Computed values

When a sheet of In1 Sc1 Te3 (Cmc2₁, No. 36) (1 layer) is calculated with DFT-LDA, the mean electron mass is 0.29 electron masses.
When a Co3 Ta1(1 0 0) slab (I4/mmm, No. 139) (9.0 Å film) is calculated with r2SCAN meta-GGA, the density of states within about 0.2 eV of the Fermi level is 0.740 states/eV per atom, the spin polarisation near the Fermi level is -35.73 % and the largest spin moment on one atom is 1.877 μB.
We ran PET-OMat-S (machine-learned potential) on Pt substituting for Fe in Cr6 Fe1 Mn1 (P4/mmm, No. 123) (1 in 4) and found that its substitution energy is 0.13 eV.
When B1 In1 N1 P1 (Cm, No. 8) is calculated with PET-MAD-S 1.6 (machine-learned potential), the shear modulus (Hill average) is 34.06 GPa, the Young's modulus (Hill average) is 90.55 GPa, the Poisson's ratio (Hill average) is 0.329, the longitudinal speed of sound in a polycrystal is 5.465 km/s, the transverse speed of sound in a polycrystal is 2.757 km/s and the elastic Debye temperature is 366.7 K.